compound, case, method, r(As-F) [angstrom], distance from central As to ligand Cl [angstrom], angle Cl-As-Cl [°], Cl–As–F angle [°]
gaseous AsFCl2, name: dichlorofluoroarsine, ωB97X-D3(BJ), 1.729, 2.152, 99, 97